DFT results

In₂TaAlB₈ [No. 191]
functional: DFT-HSE06
heat of formation: 0.0 eV per atom

HfRh₂Zn [No. 225]
functional: DFT-HSE06
heat of formation: -1.1 eV per atom

CdZn₆O₇ [No. 160]
functional: r2SCAN+D4
remark: doubtful: it includes the strain energy of another functional's geometry
heat of formation: -1.6 eV per atom

CuHg₂GaTe₃S [No. 8]
functional: DFT-PBEsol
heat of formation: -0.2 eV per atom